First-principles data

Q: What does HSE give for CoLaSi [I4₁md]?
A: The density of states within about 0.2 eV of the Fermi level is 0.405 states/eV per atom.

Task: estimate the vdW-DF-cx result for Au₂IrIn₃ [P4/mmm].
Answer: density of states within about 0.2 eV of the Fermi level 0.387 states/eV per atom

Task: estimate the GGA-PBEsol result for Zn₂Hf [P-3m1].
Answer: density of states within about 0.2 eV of the Fermi level 0.364 states/eV per atom, Drude plasma energy (mean over directions) 3.369 eV, Drude plasma energy (in the basal plane) 3.563 eV, Drude plasma energy (along c) 2.942 eV, resistivity times mean free path, ρλ (mean over directions) 21.94 10⁻¹⁶ Ω m² and resistivity times mean free path, ρλ (in the basal plane) 20.10 10⁻¹⁶ Ω m²

Task: estimate the GGA-PBEsol result for Al2ScPd3 [P4/mmm].
Answer: density of states within about 0.2 eV of the Fermi level 0.477 states/eV per atom, shear modulus (Hill average) 45.14 GPa, Young's modulus (Hill average) 123.0 GPa, elastic constant C11 169.0 GPa, elastic constant C12 145.5 GPa and elastic constant C13 121.3 GPa

Task: estimate the DFT-LDA result for Sc6RuP2 [P-62m].
Answer: density of states within about 0.2 eV of the Fermi level 1.128 states/eV per atom

Task: estimate the GGA-PBEsol result for Ge₂Si [I4/mcm].
Answer: density of states within about 0.2 eV of the Fermi level 0.398 states/eV per atom

Task: estimate the HSE result for La₂PTe [R-3m] (constrained to the La₂AsTe lattice).
Answer: density of states within about 0.2 eV of the Fermi level 0.382 states/eV per atom and mean Fermi velocity 5.947 10⁵ m/s

Q: What does GGA-PBEsol give for Al4P3Sb [R3m]?
A: The density of states within about 0.2 eV of the Fermi level is 0.053 states/eV per atom.

Task: estimate the GGA-PBEsol result for CsCl-type CuPd (under an applied pressure of 8 GPa).
Answer: density of states within about 0.2 eV of the Fermi level 0.965 states/eV per atom and mean Fermi velocity 3.168 10⁵ m/s

Task: estimate the r²SCAN result for delafossite CoPdO₂ [R-3m].
Answer: density of states within about 0.2 eV of the Fermi level 0.133 states/eV per atom, shear modulus (Hill average) 94.64 GPa, Young's modulus (Hill average) 249.8 GPa, elastic constant C11 343.4 GPa, elastic constant C12 138.5 GPa and elastic constant C13 142.8 GPa

Task: estimate the r²SCAN result for CuPdRhZr [Pmmm].
Answer: density of states within about 0.2 eV of the Fermi level 0.206 states/eV per atom and mean Fermi velocity 4.038 10⁵ m/s

Q: What does mBEEF give for Au₃YP [P4mm] (remark: doubtful: it relaxed to a cell whose proportions differ from the given one's by over 8%)?
A: The density of states within about 0.2 eV of the Fermi level is 0.263 states/eV per atom.

Task: estimate the GFN1-xTB (tight binding) result for PbGe2Si7 [R3m].
Answer: density of states within about 0.2 eV of the Fermi level 0.204 states/eV per atom

Task: estimate the rVV10 result for PbScMg₂ [P4/mmm].
Answer: density of states within about 0.2 eV of the Fermi level 0.424 states/eV per atom and mean Fermi velocity 6.017 10⁵ m/s

Task: estimate the GGA-PBEsol result for GaCuRhMg [F-43m].
Answer: density of states within about 0.2 eV of the Fermi level 0.439 states/eV per atom, mean Fermi velocity 7.263 10⁵ m/s, shear modulus (Hill average) 33.13 GPa, Young's modulus (Hill average) 91.98 GPa, elastic constant C11 146.5 GPa and elastic constant C12 132.6 GPa

Task: estimate the optB88-vdW result for Pd2Tl3 [P-3m1] (-2.4% biaxial strain in the (10-10) plane).
Answer: density of states within about 0.2 eV of the Fermi level 0.301 states/eV per atom